Calculated properties

Task: estimate the r²SCAN result for AlAu2Cu4 in I4/mmm, no. 139.
Answer: resistivity times mean free path along worst axis 12.7 ×10⁻¹⁶ Ω m²

Task: estimate the r²SCAN result for Hg3O6S in P31, no. 144.
Answer: electrons per atom (filled shells, Hg 5d) 9.8, band centre from the valence band top (filled shells, Hg 5d) -5.00 eV, electrons per atom (filled shells, S 3p) 1.2, band centre from the valence band top (filled shells, S 3p) -6.29 eV, electrons per atom (filled shells, O 2p) 5.0 and band centre from the valence band top (filled shells, O 2p) -3.07 eV

Q: What does r²SCAN give for NpNdBaO6 in P-31c, no. 163?
A: The nearest neighbours (Np–O) is 2.02 Å, the nearest neighbours (Nd–O) is 2.37 Å and the nearest neighbours (Ba–O) is 2.73 Å.

Task: estimate the r²SCAN result for In2Au4La3 in C2/m, no. 12.
Answer: electrons per atom (filled shells, In 5s) 1.3, band centre from the Fermi level (filled shells, In 5s) -5.73 eV, electrons per atom (filled shells, In 5p) 2.3 and band centre from the Fermi level (filled shells, In 5p) -2.33 eV

Task: estimate the r2SCAN+U+rVV10 result for CuFeBr2Cl2 in P1.
Answer: energy above hull 92 meV/atom and density 3.77 g/cm³

Task: estimate the r²SCAN result for ZnPd6 in R-3m, no. 166.
Answer: plasma frequency 4.47 eV, rms Fermi velocity 2.97 ×10⁵ m/s, resistivity times mean free path 9.18 ×10⁻¹⁶ Ω m², lowest plasma frequency 4.35 eV, highest plasma frequency 4.70 eV and resistivity times mean free path along best axis 9.10 ×10⁻¹⁶ Ω m²

Task: estimate the r²SCAN result for Ag2PtLa8 in C2/m, no. 12.
Answer: width of hyperbolic range 0.00 eV and mean interband ε2 from 800 to 2500 nm 54

Task: estimate the r²SCAN result for RhCo3La2As4 in P-4m2, no. 115.
Answer: volume 17.1 Å³/atom